Computed values

| Formula | Case | Functional | Remark | Result |
|---|---|---|---|---|
| N adatom on Al-terminated RuAl(100) | - | r2SCAN+rVV10//rev-vdW-DF2 | the same calculation in rev-vdW-DF2 missed its lab check | E_f (vs. NH3(g), H2(g)) 0.46 eV |
| polar orthorhombic (Pca21) Hf0.5Zr0.5O2 with Zn on 6.25% of the cation sites and compensating vacancies on 3.12% of the O sites | stress-free, one quasi-random Hf15Zr15Zn2O62 cell, uniform polarization reversal with oxygen crossing the cation planes, through Pbcm | r2SCAN+rVV10 | not checked against measurements | activation barrier for ferroelectric switching 159.6 meV per formula unit; E_reversed − E_initial (dopants fixed in place) 23.3 meV per formula unit; spontaneous polarization Ps (half the switched charge along c) 69.5 μC/cm² |
| H3O⁺-assisted cleavage of the Sc–O bond by HF in water for the Sc(OH)2(H2O)-OSc(OH)2(H2O) cluster model of Sc2O3 | 3 further explicit waters, etchant at 1 mol/L, its parts already together, a path on which the metal first binds the new group | r2SCAN-D4/SMD//B3LYP-D4 | this method missed its lab check; includes the metal's uptake of water; the metal may hold too few waters; forms with a further bridge, which can be much lower, were left out | G(reactant complex) − G(separated reactants) at 25 °C -139.2 kJ/mol; ΔG_TS1 relative to the sum of the isolated reactants (Sc–F bond making, T = 25 °C) -100.7 kJ/mol; relative free energy of the pre-cleavage intermediate carrying a new non-aqua ligand on the metal (25 °C, sum of isolated reactants set to zero) -172.7 kJ/mol; Gibbs free energy change ΔG on going from the separated reactants to the second TS (Sc–O scission) at 25 °C -122.0 kJ/mol; relative free energy of the product complex (PC) at 25 °C, with the sum of the isolated reactants set to zero -134.5 kJ/mol |
| wurtzite AlN co-doped with Ca (16.7% of cation sites) and V (8.33% of cation sites) | stress-free, one quasi-random Al36Ca8V4N48 cell, single domain | DFT (PBEsol) | the same calculation in r2SCAN+rVV10 missed its lab check | piezoelectric charge coefficient (d33) 10.6 pm/V; piezoelectric charge coefficient (d31) -4.2 pm/V; piezoelectric charge coefficient (d15) -5.2 pm/V; d33,f piezo coefficient of a clamped thin film (c-axis direction) 6.72 pm/V |
| the reaction CHNH* → CNH* + H* on Si-terminated hexagonal MoSi2(10-11) | - | r2SCAN+rVV10//rev-vdW-DF2 | not checked against measurements | reaction energy with each species adsorbed separately 0.26 eV |
| amorphous Al2O3 with 7.2 F/nm² | reaction Al* + F* + SiH4(g) → AlH* + SiH3F(g) at a top Al atom (originally bonded to 2 O and 2 F), 1.11 nm² cell | ωB97M-V//r2SCAN+rVV10 | not checked against measurements; one patch of a glass that a learned potential made; the surface is metastable, as it has a lower form | ligand uptake energy (negative = exothermic) 0.60 eV |
| an adatom of Cu on free-standing monolayer InSe | - | dielectric-dependent range-separated hybrid r2SCAN | - | charge state with the lowest formation energy at midgap EF 1 e; upper limit of the stable charge-state range 1 e; lower end of the range of stable charges -1 e |
| gas-phase dissociative ionization e⁻ + SiMe4 → SiMe3 + CH3⁺ + 2 e⁻ | - | CCSD(T)//ωB97X-D3(BJ) | not checked against measurements | thermochemical reaction threshold ΔE(0 K) 13.74 eV |
| Si(111), with one F on each top Si atom | recoil ejection of SiF from the surface, kick along the outward normal to the group SiF as a whole, which has 3 Si-Si bonds to the surface and whose Si lies 1.61 Å below the highest atom, 1.15 nm² cell at 0 K, one trajectory after a recoil of 7.628 eV | r2SCAN molecular dynamics | - | increase in potential energy at t = 9.45 fs 0.91 eV; increase in potential energy at t = 20.08 fs 2.82 eV; increase in potential energy at t = 33.76 fs 4.60 eV; increase in potential energy at t = 50.28 fs 5.17 eV; increase in potential energy at t = 68.81 fs 5.57 eV; increase in potential energy at t = 91.69 fs 6.39 eV |
| ZrO2:Lu (Pca2₁, 6.25% cation-site substitution, 1.56% of O sites vacant for charge balance) | (111) film at 0% biaxial strain, one quasi-random Zr30Lu2O63 cell | DFT (LDA) | not checked against measurements | unit-cell parameter a 5.211 Å; unit-cell edge b 5.025 Å; lattice parameter c 5.061 Å |
| Si dangling bond backed by two O and one Si near the SiO2/Si(110) interface | 1.4 Å into the amorphous SiO2 from interface 1, total charge 0, reaction: Si-H → H in one of that atom's back bonds | HISS + transition-state theory with a kT/h prefactor | one path at one site in one model; the bonds that change differ from those named; a lower spin state wasn't relaxed; the same calculation in HSE06 missed its lab check | log10 of the ZPE-corrected forward rate constant in s⁻¹ at 125 °C -23.2; log10 of the ZPE-corrected forward rate constant in s⁻¹ at 400 °C -8.2; log10 of the reverse-reaction rate per second with zero-point vibrational energy correction, 125 °C 1.0; log10 of the reverse-reaction rate per second with zero-point vibrational energy correction, 400 °C 6.1 |
| aqueous cleavage of the Si-N bond of Si(OSi(OH)3)(OH)2-NHSiH3 (a cluster model of nitride with silica on it) by acid hydrolysis with H3O⁺ | 3 further explicit waters, etchant at 1 mol/L, associative path | ωB97M-V/SMD//B3LYP-D4 | this method missed its lab check | G(reactant complex) − G(separated reactants) at 25 °C 22.5 kJ/mol; ΔG_TS1 relative to the sum of the isolated reactants (Si–O bond making, T = 25 °C) 33.1 kJ/mol; ΔG of the first intermediate (adduct) vs. separated reactants at 25 °C 19.1 kJ/mol; Gibbs free energy change from the separated reactants to the second intermediate, an adduct, at 25 °C 35.6 kJ/mol; ΔG(TS3, Si–N cleavage) vs. separated reactants at 25 °C 42.1 kJ/mol; relative free energy of the product complex (PC) at 25 °C, with the sum of the isolated reactants set to zero -36.3 kJ/mol |